Calculated properties

Compound	Space group	System	Method	Remark	Result
2H-stannic sulfide	-	nitrogen-for-sulfur substitution	r2SCAN+rVV10 with HSE06 band edges	-	emission width at 300 K (hole capture at charge -1) 0.42 eV
BaTi2F10	C2/c	tantalum-for-titanium substitution	r2SCAN with HSE06 band edges	further charges may be stable; Its formation energy is below zero at every Fermi level, so either the crystal takes up this defect in bulk, or a competing phase that would limit it isn't listed	emission width at 300 K (hole capture at charge 0) 0.74 eV